Within PBEsol ΔSCF on r2SCAN+rVV10 geometries, a surface Ir atom (bonded to 9 Ir, and to C of the adsorbate; 0.2 Å above the adsorbate-free surface's top heavy atom; one of 2 alike) beside reacted CoCp(CO)2 (split into C5H5Co (on Ir) and 2 × CO (on Ir)) on bare Ir(111) surface (at a coverage of 0.98/nm²) (remark: its lab check passed, but had no case like this; other products may be lower) is found to have an Ir 4f7/2 binding energy (referenced to the Fermi level, calibrated to one measured line) of 61.05 eV and an Ir 4f7/2 relative binding energy (substrate line set to zero) of 0.24 eV.